Calculations on pyroxene-type BiGaO3 with r2SCAN+rVV10 yield a crystal density of 7.91 g/cm^3, an energy above the lowest-energy combination of other phases of 16 meV/atom and an energy of cohesion of 4.53 eV per atom.
Calculations on NaSn(HPO4)F (space group #62) with r2SCAN+rVV10 yield a crystal density of 3.74 g/cm^3, an energy above the lowest-energy combination of other phases of -15 meV/atom and an energy of cohesion of 4.69 eV per atom.
With r2SCAN+D4, we obtain for Si8Se7S (space group #2) a crystal density of 3.87 g/cm^3 and an energy above the lowest-energy combination of other phases of 405 meV/atom.
When ZrBe2 (P6/mmm) is measured, the density is 4.429 g/cm³ (X-ray density). Calculations on ZrBe2 (space group #191) with r2SCAN meta-GGA yield a crystal density of 4.43 g/cm^3, an energy above the lowest-energy combination of other phases of 23 meV/atom, an energy of cohesion of 4.62 eV per atom and a DOS at the Fermi level of 0.56 per eV per atom.
With r2SCAN+rVV10, we obtain for SrPbBi2TiNb2O12 (space group #107) a crystal density of 7.68 g/cm^3, an energy above the lowest-energy combination of other phases of 18 meV/atom and an energy of cohesion of 5.83 eV per atom.
With r2SCAN meta-GGA, we obtain for MgHfN2 (space group #141) a crystal density of 8.59 g/cm^3, an energy above the lowest-energy combination of other phases of -158 meV/atom and an energy of cohesion of 6.09 eV per atom.
With r2SCAN+rVV10, we obtain for TeSO4 (space group Cc) a crystal density of 4.29 g/cm^3, an energy above the lowest-energy combination of other phases of 88 meV/atom and an energy of cohesion of 3.94 eV per atom.
Calculations on Sr3ZnSn2 (space group Pnma) with r2SCAN meta-GGA yield a crystal density of 4.62 g/cm^3, an energy above the lowest-energy combination of other phases of 34 meV/atom, an energy of cohesion of 2.88 eV per atom and a DOS at the Fermi level of 0.37 per eV per atom.
Calculations on Ti7Mo(CO3)16 (space group #2) with r2SCAN meta-GGA yield a crystal density of 2.76 g/cm^3, an energy above the lowest-energy combination of other phases of 57 meV/atom and an energy of cohesion of 6.03 eV per atom.
Calculations on Rb2Cu2ThS4 (space group #12) with r2SCAN meta-GGA yield a crystal density of 4.97 g/cm^3, an energy above the lowest-energy combination of other phases of 5 meV/atom and an energy of cohesion of 4.43 eV per atom.
Calculations on Ca4Sn2O (space group #141) with r2SCAN+rVV10 yield a crystal density of 4.10 g/cm^3, an energy above the lowest-energy combination of other phases of 138 meV/atom, an energy of cohesion of 4.07 eV per atom and a DOS at the Fermi level of 0.45 per eV per atom.
With r2SCAN meta-GGA, we obtain for ScHf36Si17C18 (space group #187) a crystal density of 10.62 g/cm^3, an energy above the lowest-energy combination of other phases of 140 meV/atom, an energy of cohesion of 7.07 eV per atom and a DOS at the Fermi level of 0.36 per eV per atom.